Relaxed structures from a DFT study of an O vacancy near the interface of amorphous Al2O3 on ZnO(11-20)

They can include metastable forms and reference structures, such as a clean host or a free molecule. Learned potentials proposed many of the starting structures, and made any amorphous part.

A periodic cell (Al50O138Zn64, charge +1, net moment 1 μB), relaxed in r2SCAN:
252
Lattice="11.2082 0 0 0 10.4233 0 0 0 24.4161" pbc="T T T"
Zn 7.513 2.702 0.258
O 3.934 7.169 0.523
O 9.674 1.74 0.597
Zn 3.822 5.169 0.617
O 7.556 10.056 0.598
Zn 9.549 10.207 0.587
Zn 1.853 2.623 0.793
O 1.862 4.626 0.765
O 7.553 4.581 0.79
O 9.461 7.282 0.848
Zn 1.98 7.922 0.767
Zn 7.626 7.931 0.814
O 1.989 9.821 0.826
Zn 3.735 0.082 0.926
O 3.773 2.092 0.855
Zn 9.306 5.248 0.928
O 6.705 2.087 2.223
Zn 6.717 0.133 2.296
Zn 10.335 2.536 2.254
O 4.715 4.665 2.308
Zn 6.618 5.225 2.288
Zn 4.811 7.82 2.25
O 4.865 9.807 2.343
O 1.027 1.98 2.4
Zn 4.867 2.696 2.397
O 10.398 4.533 2.393
O 1.118 7.192 2.443
O 6.672 7.217 2.374
Zn 10.475 7.827 2.425
O 10.37 9.783 2.354
Zn 1.02 10.414 2.359
Zn 1.028 5.241 2.465
Zn 3.891 -0.001 3.949
O 9.467 1.984 3.943
Zn 7.613 2.639 3.85
O 3.905 7.222 3.919
O 7.603 9.818 3.913
Zn 9.475 0.005 3.962
O 3.895 1.986 3.959
Zn 2.014 2.582 3.985
O 2.003 4.565 4.023
O 7.578 4.613 3.993
Zn 3.843 5.249 3.957
Zn 9.455 5.2 3.993
O 9.478 7.175 4.009
Zn 7.621 7.839 3.964
Zn 2.035 7.855 4.03
O 2.018 9.823 3.997
Zn 6.697 0.001 5.539
O 6.712 2.01 5.538
Zn 10.429 2.579 5.542
Zn 6.627 5.257 5.523
O 1.084 1.972 5.616
Zn 4.821 2.6 5.569
O 4.815 4.586 5.574
O 10.389 4.564 5.62
Zn 1.073 5.195 5.63
O 1.088 7.171 5.634
O 6.699 7.193 5.614
Zn 4.819 7.83 5.555
Zn 10.434 7.813 5.596
O 4.839 9.8 5.56
O 10.417 9.789 5.59
Zn 1.082 10.416 5.607
O 3.911 1.954 7.18
O 9.521 1.963 7.2
Zn 7.656 2.438 7.154
Zn 2.038 2.571 7.23
O 2.023 4.551 7.229
Zn 3.874 5.198 7.199
O 9.498 7.142 7.222
O 3.907 7.169 7.176
Zn 2.033 7.791 7.249
Zn 7.646 7.824 7.22
O 2.03 9.765 7.206
O 7.647 9.795 7.155
Zn 3.893 10.396 7.177
Zn 9.528 10.38 7.242
Zn 9.586 5.203 7.258
Zn 6.726 5.168 8.74
O 6.753 1.929 8.781
Zn 10.485 2.512 8.837
Zn 4.876 2.558 8.779
O 4.882 4.543 8.771
O 10.445 4.496 8.835
O 6.737 7.121 8.836
Zn 4.856 7.775 8.793
Zn 10.473 7.766 8.835
O 4.863 9.745 8.757
O 10.452 9.735 8.849
Zn 6.727 10.348 8.818
Zn 1.109 10.378 8.84
O 1.151 1.935 8.871
Zn 1.119 5.135 8.881
O 1.123 7.115 8.871
O 7.684 4.478 10.258
O 9.593 1.817 10.444
O 3.995 1.928 10.39
Zn 7.742 2.493 10.389
Zn 3.931 5.123 10.421
O 3.961 7.1 10.403
O 9.558 7.06 10.413
O 2.051 9.697 10.397
O 7.699 9.672 10.357
Zn 3.896 10.366 10.363
Zn 2.122 2.528 10.503
O 2.063 4.52 10.474
Zn 9.556 5.074 10.519
Zn 2.09 7.734 10.473
Zn 7.697 7.71 10.476
Zn 9.577 10.242 10.576
O 4.931 9.713 11.893
O 6.804 1.809 12.024
Zn 10.657 2.344 12.024
O 4.928 4.495 12.049
Zn 6.824 5.068 11.975
Zn 4.877 7.728 12.046
O 1.326 1.763 12.145
Zn 4.902 2.472 12.07
O 10.551 4.327 12.062
Zn 10.474 7.589 12.085
Zn 6.814 10.201 12.087
Zn 1.177 5.074 12.225
O 6.733 7.045 12.209
O 1.231 7.132 12.23
O 10.543 9.571 12.198
Zn 1.212 10.218 12.157
O 8.039 4.097 13.067
O 8.1 9.223 13.149
O 9.218 6.475 13.166
O 2.684 9.381 13.197
O 9.318 1.507 13.405
O 3.752 1.584 13.37
Al 7.774 2.423 13.415
O 2.498 4.145 13.351
O 3.771 6.757 13.383
Al 4.169 10.298 13.492
Al 9.678 4.802 13.636
Al 4.03 5.001 13.561
Al 7.859 7.532 13.566
Al 2.305 7.732 13.582
Al 2.202 2.382 13.773
Al 9.601 9.914 13.903
O 0.573 2.866 14.343
O 0.212 5.53 14.342
O 5.58 9.957 14.407
O 11.11 0.241 14.602
Al 10.402 1.928 14.84
O 6.8 1.988 14.806
O 4.929 4.207 14.833
O 9.94 8.305 14.822
O 9.509 3.69 15.068
O 1.375 8.103 15.088
Al 11.157 7.053 15.161
Al 1.272 4.331 15.309
O 7.513 7.306 15.313
Al 6.799 0.255 15.374
O 8.56 10.365 15.499
O 2.441 0.36 15.7
O 2.52 2.973 15.747
O 2.729 5.534 15.697
Al 1.002 9.845 15.712
Al 6.168 3.208 15.941
Al 3.787 4.142 16.237
O 6.87 4.846 16.245
O 4.964 7.704 16.315
Al 8.966 7.779 16.267
Al 6.295 6.515 16.416
O 10.133 1.805 16.6
O 10.297 6.637 16.64
Al 9.954 3.562 16.781
Al 3.173 1.494 16.852
O 4.656 2.671 16.909
O 0.352 4.35 16.877
Al 3.433 6.733 16.973
O 6.33 0.066 17.053
Al 9.448 0.169 17.083
O 11.097 9.724 17.206
O 7.278 2.738 17.348
O 4.545 5.361 17.453
Al 5.022 9.114 17.619
O 1.723 6.812 17.728
O 8.702 8.786 17.668
O 3.933 0.057 17.85
Al 7.419 4.572 17.912
Al 0.177 5.903 17.986
O 7.196 6.579 17.991
O 9.187 4.427 18.149
Al 7.018 1.251 18.222
O 2.149 1.607 18.423
O 3.877 7.88 18.407
O 8.67 0.727 18.618
O 2.771 4.161 18.873
Al 7.584 8.082 18.869
Al 11.106 9.036 18.865
Al 4.497 4.498 19.033
Al 1.317 3.051 19.104
O 10.685 7.312 19.124
Al 2.357 7.655 19.149
O 6.14 9.1 19.138
Al 2.829 0.149 19.194
O 6.254 4.172 19.227
O 1.633 9.25 19.309
O 10.859 2.383 19.368
O 0.381 4.751 19.41
Al 9.961 3.946 19.744
O 6.279 1.472 19.911
Al 9.674 1.26 20.084
O 10.383 9.949 20.203
O 8.635 2.776 20.317
Al 5.72 10.253 20.441
Al 6.957 3.13 20.511
O 2.174 6.647 20.495
O 8.148 7.724 20.498
Al 9.799 6.958 20.636
Al 2.318 4.81 20.672
O 3.913 10.31 20.658
O 4.185 4.732 20.784
O 1.762 3.042 20.878
O 9.467 5.23 20.905
O 6.866 4.377 21.805
O 11.022 7.616 21.779
O 6.634 9.65 21.837
O 1.374 0.169 22.042
O 10.128 1.182 21.984
Al 10.87 9.939 21.967
Al 5.275 5.082 22.104
O 5.447 6.843 22.148
Al 1.597 7.093 22.15
Al 7.094 7.781 22.113
Al 1.641 1.976 22.213
Al 3.132 10.116 22.336
O 1.832 5.272 22.375
Al 8.632 4.939 22.489
O 2.923 8.276 22.545
O 3.294 1.583 22.733
O 8.456 6.778 22.8
O 8.766 3.312 23.137
Al 10.107 2.277 23.379
Al 4.569 7.924 23.408
O 10.159 9.217 23.447
O 0.666 2.783 23.508
O 4.626 4.177 23.515
O 6.119 1.574 23.649
O 10.296 5.318 23.602
Al 10.218 7.354 23.553
O 4.509 9.813 23.578
Al 6.355 10.162 23.606
Al 4.549 2.4 23.677
Al 0.84 5.073 23.775
O 6.381 8.249 23.814
O 0.869 6.984 23.926

A periodic cell (Al50O138Zn64), relaxed in r2SCAN:
252
Lattice="11.2082 0 0 0 10.4233 0 0 0 24.4161" pbc="T T T"
Zn 7.521 2.716 0.3
O 3.934 7.183 0.528
O 9.664 1.754 0.607
Zn 3.834 5.181 0.646
O 7.553 10.07 0.611
Zn 9.546 10.218 0.606
Zn 1.854 2.644 0.81
O 1.863 4.647 0.777
O 7.548 4.599 0.82
Zn 1.983 7.937 0.792
Zn 7.62 7.947 0.838
O 1.986 9.839 0.824
Zn 3.733 0.095 0.948
O 3.775 2.106 0.865
O 9.461 7.302 0.851
Zn 9.301 5.268 0.951
O 6.712 2.091 2.237
Zn 6.723 0.135 2.328
Zn 10.337 2.545 2.274
O 4.719 4.668 2.323
Zn 4.815 7.823 2.273
O 4.866 9.813 2.349
Zn 1.025 0.001 2.374
O 1.033 1.992 2.411
Zn 4.873 2.702 2.419
O 10.405 4.545 2.4
Zn 6.632 5.223 2.359
O 1.12 7.2 2.449
O 6.674 7.224 2.382
Zn 10.473 7.834 2.444
O 10.376 9.791 2.359
Zn 1.039 5.246 2.501
O 9.467 1.976 3.943
Zn 7.611 2.648 3.885
O 3.906 7.222 3.926
O 7.601 9.803 3.929
O 3.901 1.983 3.974
Zn 2.022 2.593 4.007
O 2.022 4.575 4.048
O 7.571 4.618 4.039
Zn 3.886 5.245 4.007
Zn 9.449 5.193 4.017
O 9.48 7.172 4.01
Zn 7.607 7.811 4.005
Zn 2.041 7.85 4.048
O 2.024 9.823 4
Zn 3.902 10.417 3.977
Zn 9.47 10.418 3.981
Zn 6.718 0.034 5.569
O 1.074 1.965 5.617
O 6.735 2.016 5.572
Zn 4.85 2.607 5.582
Zn 10.415 2.583 5.557
O 4.876 4.588 5.588
O 10.378 4.563 5.641
O 6.71 7.122 5.625
O 1.086 7.17 5.636
Zn 4.862 7.794 5.561
Zn 10.419 7.786 5.625
O 4.863 9.777 5.564
O 10.414 9.774 5.599
Zn 1.073 10.407 5.612
Zn 1.044 5.19 5.658
Zn 6.79 5.13 5.774
O 3.912 1.94 7.177
O 9.471 1.975 7.19
Zn 2.045 2.566 7.224
Zn 7.657 2.788 7.152
O 2.044 4.545 7.228
Zn 9.307 5.094 7.228
Zn 3.903 5.185 7.195
O 9.485 7.081 7.215
O 3.91 7.161 7.176
Zn 2.044 7.784 7.245
Zn 7.647 7.799 7.217
O 2.039 9.762 7.203
O 7.651 9.753 7.15
Zn 3.91 10.381 7.173
Zn 9.496 10.416 7.233
Zn 6.846 5.073 8.532
O 6.773 1.944 8.732
Zn 10.465 2.527 8.8
Zn 4.899 2.566 8.76
O 4.925 4.547 8.765
O 10.417 4.506 8.783
Zn 1.081 5.133 8.846
O 6.742 7.059 8.822
Zn 4.892 7.748 8.782
Zn 10.458 7.736 8.791
O 4.882 9.73 8.756
O 10.446 9.72 8.825
Zn 1.095 10.373 8.822
Zn 6.743 10.386 8.776
O 1.133 1.933 8.858
O 1.12 7.117 8.863
O 7.67 4.49 10.227
Zn 7.735 2.509 10.347
O 7.695 9.661 10.329
Zn 3.903 10.364 10.339
O 9.586 1.817 10.426
O 3.991 1.929 10.369
O 2.062 4.535 10.448
Zn 3.949 5.129 10.374
O 3.96 7.11 10.398
O 9.559 7.064 10.405
Zn 2.091 7.738 10.449
Zn 7.687 7.688 10.426
O 2.05 9.706 10.386
Zn 2.12 2.542 10.465
Zn 9.545 5.072 10.468
Zn 9.572 10.239 10.538
Zn 6.819 5.078 11.914
O 4.93 9.729 11.894
O 6.799 1.82 12.002
Zn 10.643 2.36 11.99
Zn 4.895 2.481 12.039
O 10.541 4.344 12.043
O 4.919 4.503 12.035
Zn 4.877 7.738 12.03
Zn 6.821 10.21 12.035
O 1.317 1.784 12.123
Zn 10.472 7.604 12.059
Zn 1.206 10.233 12.13
Zn 1.175 5.089 12.187
O 1.228 7.148 12.22
O 6.729 7.056 12.203
O 10.532 9.59 12.189
O 8.023 4.119 13.055
O 9.221 6.503 13.173
O 8.079 9.251 13.155
O 2.672 9.405 13.194
O 2.487 4.171 13.349
O 9.308 1.526 13.397
O 3.741 1.604 13.357
Al 7.761 2.442 13.392
O 3.768 6.775 13.38
Al 4.03 5.016 13.54
Al 4.163 10.317 13.48
Al 9.666 4.819 13.611
Al 7.85 7.551 13.551
Al 2.3 7.751 13.569
Al 2.188 2.405 13.732
Al 9.593 9.939 13.885
O 0.571 2.881 14.334
O 0.207 5.544 14.328
O 5.543 9.975 14.438
O 11.099 0.264 14.598
O 6.796 2.005 14.793
Al 10.395 1.952 14.827
O 4.919 4.225 14.826
O 9.941 8.338 14.813
O 9.504 3.714 15.052
Al 11.143 7.068 15.136
O 1.365 8.117 15.078
Al 1.271 4.351 15.292
O 7.515 7.332 15.308
Al 6.787 0.272 15.368
O 8.55 10.381 15.503
O 2.424 0.366 15.724
O 2.722 5.555 15.7
Al 0.987 9.856 15.703
O 2.507 2.993 15.756
Al 6.157 3.224 15.926
Al 3.779 4.16 16.229
O 6.857 4.865 16.241
O 4.963 7.715 16.323
Al 8.969 7.822 16.253
Al 6.304 6.541 16.409
O 10.124 1.834 16.591
O 10.292 6.668 16.629
Al 9.948 3.592 16.764
Al 3.159 1.515 16.852
O 4.649 2.686 16.901
O 0.342 4.381 16.859
Al 3.428 6.746 16.974
O 6.328 0.082 17.055
Al 9.443 0.2 17.079
O 11.084 9.745 17.206
O 7.264 2.755 17.341
O 4.527 5.368 17.462
Al 5.017 9.134 17.618
O 1.718 6.829 17.731
O 8.692 8.801 17.672
O 3.933 0.08 17.859
Al 7.405 4.584 17.907
Al 0.169 5.923 17.974
O 7.183 6.589 17.996
O 9.174 4.439 18.14
Al 7.012 1.269 18.22
O 2.147 1.629 18.437
O 3.869 7.9 18.409
O 8.667 0.751 18.616
O 2.763 4.18 18.902
Al 7.578 8.092 18.869
Al 11.097 9.055 18.864
Al 4.49 4.515 19.041
Al 1.311 3.072 19.122
O 10.678 7.33 19.124
O 6.135 9.114 19.141
Al 2.825 0.165 19.198
O 6.247 4.183 19.23
Al 2.35 7.67 19.152
O 1.626 9.267 19.31
O 10.855 2.398 19.377
O 0.364 4.766 19.393
Al 9.952 3.963 19.737
O 6.276 1.488 19.913
Al 9.668 1.278 20.09
O 10.378 9.968 20.206
O 8.629 2.794 20.317
Al 5.718 10.268 20.445
Al 6.953 3.148 20.516
O 2.171 6.662 20.501
O 8.144 7.739 20.499
Al 9.796 6.974 20.641
Al 2.328 4.826 20.695
O 3.911 10.325 20.663
O 4.19 4.749 20.798
O 1.748 3.067 20.898
O 9.467 5.245 20.907
O 6.868 4.394 21.809
O 11.021 7.635 21.781
O 6.632 9.668 21.842
O 1.373 0.186 22.045
O 10.121 1.2 21.988
Al 10.866 9.959 21.972
Al 5.279 5.097 22.121
Al 7.094 7.799 22.122
Al 1.64 1.991 22.23
O 5.448 6.858 22.156
Al 1.597 7.116 22.157
Al 3.134 10.134 22.347
O 1.833 5.295 22.39
Al 8.641 4.956 22.499
O 2.926 8.294 22.544
O 3.298 1.6 22.737
O 8.46 6.795 22.798
O 8.767 3.331 23.148
Al 10.104 2.29 23.392
Al 4.57 7.941 23.419
O 10.153 9.238 23.449
O 0.665 2.779 23.525
O 4.626 4.191 23.525
O 10.299 5.34 23.612
Al 10.214 7.375 23.563
O 4.51 9.829 23.587
Al 6.356 10.179 23.619
O 6.123 1.59 23.657
Al 4.553 2.414 23.692
Al 0.843 5.115 23.799
O 6.386 8.265 23.818
O 0.87 7.015 23.932

A periodic cell (Al50O138Zn64, charge +2), relaxed in r2SCAN:
252
Lattice="11.2082 0 0 0 10.4233 0 0 0 24.4161" pbc="T T T"
Zn 7.51 2.7 0.211
O 3.934 7.167 0.518
O 9.681 1.74 0.586
Zn 3.808 5.169 0.586
O 7.559 10.054 0.586
Zn 9.551 10.21 0.57
O 7.554 4.588 0.72
Zn 1.977 7.92 0.742
O 3.772 2.09 0.845
Zn 1.853 2.613 0.775
O 1.858 4.617 0.752
O 9.462 7.274 0.845
Zn 7.633 7.93 0.793
O 1.994 9.815 0.829
Zn 3.738 0.08 0.906
Zn 9.309 5.242 0.91
O 6.703 2.102 2.208
Zn 10.332 2.539 2.238
Zn 6.607 5.233 2.191
Zn 4.808 7.829 2.229
Zn 6.713 0.151 2.263
O 4.713 4.673 2.289
O 4.867 9.813 2.338
O 10.365 9.787 2.348
Zn 1.014 10.415 2.344
O 1.021 1.979 2.387
Zn 4.864 2.701 2.376
O 10.387 4.534 2.386
Zn 1.012 5.248 2.426
O 1.118 7.195 2.439
O 6.67 7.216 2.368
Zn 10.479 7.834 2.405
Zn 7.61 2.642 3.83
Zn 3.879 0.019 3.922
Zn 9.48 0.03 3.944
O 3.892 2.004 3.949
O 9.465 2.006 3.943
O 7.582 4.621 3.934
Zn 3.794 5.26 3.901
O 3.906 7.228 3.915
Zn 7.638 7.879 3.923
O 7.607 9.844 3.892
Zn 2.006 2.578 3.964
O 1.983 4.562 3.99
Zn 9.456 5.218 3.973
O 9.476 7.188 4.006
Zn 2.032 7.87 4.013
O 2.013 9.834 3.994
Zn 6.444 5.413 5.187
O 6.698 2.011 5.517
Zn 10.431 2.59 5.537
Zn 6.669 10.402 5.495
Zn 1.088 0.016 5.6
O 1.087 1.993 5.614
Zn 4.812 2.613 5.557
O 4.773 4.607 5.557
O 10.398 4.58 5.604
Zn 1.105 5.207 5.593
O 1.086 7.181 5.631
O 6.689 7.253 5.603
Zn 10.443 7.847 5.566
Zn 4.778 7.874 5.553
O 4.811 9.83 5.557
O 10.419 9.811 5.577
Zn 7.657 2.099 7.145
Zn 3.873 0.011 7.174
O 3.909 1.99 7.178
O 9.548 1.96 7.204
Zn 2.029 2.591 7.233
O 2.005 4.575 7.228
Zn 3.855 5.224 7.194
O 3.899 7.19 7.179
O 9.502 7.196 7.226
Zn 7.64 7.858 7.219
O 2.018 9.783 7.209
O 7.64 9.853 7.158
Zn 9.568 10.357 7.247
Zn 9.914 5.336 7.271
Zn 2.017 7.811 7.251
O 6.74 1.937 8.802
Zn 4.863 2.561 8.789
O 4.824 4.555 8.787
Zn 4.808 7.83 8.801
O 4.838 9.784 8.757
O 1.156 1.955 8.877
Zn 10.487 2.517 8.854
O 10.46 4.507 8.871
Zn 1.153 5.144 8.915
O 1.118 7.124 8.876
O 6.726 7.2 8.854
Zn 10.479 7.805 8.877
O 10.456 9.761 8.874
Zn 6.704 10.336 8.864
Zn 1.117 10.399 8.855
Zn 6.515 5.329 9.112
O 7.686 4.485 10.301
O 3.996 1.948 10.406
Zn 7.738 2.492 10.412
O 3.959 7.1 10.406
O 9.55 7.07 10.422
O 2.048 9.703 10.405
O 7.7 9.708 10.386
Zn 3.883 10.39 10.387
O 9.593 1.839 10.456
Zn 2.116 2.524 10.531
O 2.041 4.515 10.506
Zn 3.881 5.127 10.483
Zn 2.083 7.745 10.492
Zn 7.712 7.762 10.532
Zn 9.559 5.09 10.559
Zn 9.58 10.268 10.61
O 4.927 9.712 11.889
O 6.805 1.817 12.04
Zn 10.664 2.345 12.05
Zn 4.904 2.481 12.096
O 10.548 4.324 12.082
O 4.932 4.506 12.066
Zn 6.826 5.072 12.069
Zn 10.473 7.588 12.111
Zn 4.872 7.735 12.062
Zn 6.8 10.21 12.144
O 1.328 1.755 12.161
O 1.23 7.131 12.238
O 6.733 7.05 12.219
O 10.549 9.567 12.205
Zn 1.212 10.217 12.182
Zn 1.167 5.073 12.271
O 8.049 4.087 13.099
O 8.118 9.21 13.142
O 9.212 6.46 13.162
O 2.692 9.373 13.196
O 9.326 1.502 13.411
O 3.76 1.579 13.377
Al 7.783 2.414 13.436
O 2.506 4.131 13.35
O 3.769 6.755 13.384
Al 4.171 10.295 13.502
Al 4.022 5.003 13.59
Al 7.868 7.53 13.585
Al 2.305 7.73 13.592
Al 9.685 4.796 13.664
Al 2.212 2.372 13.805
Al 9.607 9.903 13.919
O 0.576 2.862 14.353
O 0.217 5.528 14.355
O 5.615 9.956 14.373
O 11.12 0.232 14.603
O 6.803 1.982 14.817
O 4.938 4.201 14.841
O 9.936 8.284 14.827
Al 10.409 1.919 14.852
O 9.519 3.68 15.088
O 1.382 8.103 15.097
Al 11.169 7.052 15.185
Al 1.273 4.321 15.328
O 7.51 7.294 15.319
Al 6.808 0.251 15.38
O 8.568 10.36 15.496
O 2.457 0.366 15.675
O 2.53 2.967 15.745
O 2.738 5.525 15.69
Al 1.015 9.847 15.719
Al 6.178 3.203 15.954
Al 3.795 4.135 16.248
O 6.882 4.84 16.25
O 4.965 7.703 16.307
Al 8.963 7.749 16.281
Al 6.287 6.502 16.426
O 10.143 1.787 16.609
O 10.301 6.619 16.649
Al 9.962 3.541 16.803
Al 3.185 1.485 16.851
O 4.664 2.665 16.916
O 0.363 4.331 16.897
Al 3.438 6.731 16.971
O 6.331 0.061 17.052
Al 9.453 0.151 17.088
O 11.109 9.714 17.204
O 7.293 2.733 17.353
O 4.561 5.364 17.446
Al 5.027 9.106 17.62
O 1.729 6.804 17.723
O 8.711 8.782 17.665
O 3.932 0.045 17.84
Al 7.434 4.57 17.917
Al 0.184 5.894 18
O 7.21 6.581 17.986
Al 7.024 1.245 18.224
O 9.2 4.427 18.159
O 2.15 1.595 18.408
O 3.886 7.871 18.405
O 8.673 0.716 18.618
O 2.778 4.152 18.844
Al 7.591 8.083 18.869
Al 11.115 9.028 18.864
Al 4.503 4.493 19.027
Al 1.323 3.042 19.087
O 10.691 7.304 19.124
Al 2.365 7.651 19.145
O 6.144 9.097 19.135
Al 2.832 0.143 19.189
O 6.261 4.171 19.225
O 1.64 9.244 19.307
O 10.863 2.381 19.358
O 0.399 4.748 19.428
Al 9.97 3.941 19.754
O 6.282 1.469 19.908
Al 9.68 1.254 20.078
O 10.389 9.942 20.197
O 8.641 2.77 20.316
Al 5.723 10.251 20.437
Al 6.963 3.125 20.506
O 2.178 6.645 20.489
O 8.152 7.72 20.497
Al 9.801 6.954 20.634
Al 2.306 4.805 20.651
O 3.917 10.304 20.652
O 4.178 4.728 20.771
O 1.775 3.028 20.858
O 9.467 5.228 20.907
O 6.864 4.372 21.801
O 11.024 7.613 21.776
O 6.637 9.644 21.832
O 1.377 0.162 22.036
O 10.138 1.174 21.977
Al 10.875 9.928 21.96
Al 5.271 5.079 22.089
O 5.447 6.84 22.14
Al 1.598 7.083 22.142
Al 7.095 7.776 22.105
Al 1.643 1.97 22.197
Al 3.132 10.11 22.326
O 1.829 5.261 22.359
Al 8.623 4.935 22.486
O 2.92 8.269 22.544
O 3.292 1.576 22.728
O 8.456 6.777 22.801
O 8.768 3.299 23.116
Al 10.113 2.273 23.364
Al 4.568 7.918 23.396
O 10.167 9.211 23.446
O 0.67 2.791 23.492
O 4.625 4.174 23.504
Al 10.221 7.346 23.544
O 6.115 1.569 23.641
O 10.293 5.308 23.593
O 4.508 9.808 23.57
Al 6.354 10.156 23.593
Al 4.546 2.398 23.663
Al 0.835 5.047 23.753
O 6.377 8.245 23.81
O 0.868 6.966 23.921
